formula; space group; theory; density of states within about 0.4 eV of the Fermi level [states/eV per atom]
Mg8Pd2Sn3; Cmmm; optB86b-vdW; 0.332